DFT results

Rh2Si (space group Pnma) by HSEsol -> spin contribution to the Rh magnetic moment 0.24 μB
L21 SnMnRh2 by r2SCAN+D4 -> spin contribution to the Rh magnetic moment 0.52 μB, spin contribution to the Mn magnetic moment 4.00 μB
HoRh (space group Pm-3m) by vdW-DF-cx (remark: 4f moments left out) -> spin contribution to the Rh magnetic moment 0.00 μB